formula	space group	case	method	remark	result
free-standing rs-GaN(100) (bulk space group Fm-3m, thickness of 5 cation layers)	-	clean surface	r2SCAN+rVV10	this method missed its lab check	relative change in interlayer spacing from the bulk value for cation layers 1 and 2 (layer 1 at the surface, mean of the two faces) -2.6 %; relative change in interlayer spacing from the bulk value for cation layers 2 and 3 (layer 1 at the surface, mean of the two faces) 0.4 %
WC-type niobium(III) nitride	P-6m2	-	PBEsol + Boltzmann transport with electron-phonon scattering	the same calculation in r2SCAN missed its lab check	electron-phonon resistivity at 295 K along [100] 27.0 μΩ·cm; electron-phonon resistivity at 295 K along [001] 37.7 μΩ·cm; phonon-limited ρ (295 K, from direction-averaged σ) 29.8 μΩ·cm; phonon-limited electron mean free path at 295 K, calculated as ρλ divided by the phonon-limited resistivity 18.8 nm
CH3CNCH2 on the Ni/Si-terminated (111) surface of NiSi	-	-	rev-vdW-DF2	-	shortest C–Si bond length between adsorbate and surface 1.95 Å; shortest N–Si bond length between adsorbate and surface 1.77 Å; shortest C–Ni bond length between adsorbate and surface 2.01 Å; r(C–H) within the adsorbate 1.10 Å; maximum C-N bond length within the adsorbate 1.46 Å; internal C-C bond length of the adsorbate 1.52 Å
a-SiO2 (4.1 OH/nm²)	-	reaction O-H* + Hf(NMe2)4 → O-Hf(NMe2)3* + HNMe2 (Hf(NMe2)4 = tetrakis(dimethylamido)hafnium) at a full inhibitor layer of CF3COOH (bound by CF3COOH + OH* → C2O2F3* + H2O; 3.4 per nm²), A = 1.45 nm², P = 10 Pa	transition-state theory on optB88-vdW//r2SCAN+rVV10	not checked against measurements; from a constrained structure, not a true saddle; one patch of a glass that a learned potential made; the slab has a lower form; with estimated vibrations	log10 of the first-order rate constant for reaction of the adsorbed species, in s⁻¹, at 250 °C 7.4